Computed values

Crystal & Symmetry & Case & Theory & Remark & Energy relative to the ordered P2 structure [meV/atom] \\
\hline
TaNbMoSi₆ & P222₁, no. 17 & P2221-type order, 100% pairs of dissimilar atoms & LAK & doubtful: it includes the strain energy of another functional's geometry & 0.826 \\
GaSiGe2 & P1 & P1 order with 62% unlike pairs & MS2 & doubtful: it includes the strain energy of another functional's geometry & -6.274 \\